DFT results

Compound & Space group & Case & Method & Remark & Isotropic ⁹¹Zr hyperfine coupling a [MHz] \\
\hline
monoclinic ZrO2 & P21/c & La on Zr's site next to N on O's site, charge +3, spin 1/2, on the O site with 3 Zr at a mean 2.09 Å, about C1 symmetry, nucleus: Zr with 7 O at 2.04 to 2.44 Å, 3.41 Å from the atom with the most spin & r²SCAN on HSE06 geometries & the isotropic part is numerically unsure by about 3 MHz; the isotropic part lacks core polarization; in a test radical the isotropic part was over 25% off the all-electron value & -7.30 \\
ZrHfO$_{4}$ & Pc, #7 & Sr–Ti defect pair ($\mathrm{Sr_{Hf}}$–$\mathrm{Ti_{Hf}}$), polar orthorhombic phase, Hf and Zr in alternate (001) planes, charge -1, spin 1/2, about C1 symmetry, nucleus: Zr with 7 O at 2.02 to 2.40 Å, 2.1 Å from the atom with the most spin & HSE06 hybrid DFT & this charge is never the stable one; the isotropic part is numerically unsure by about 3 MHz; the isotropic part lacks core polarization & 15.0 \\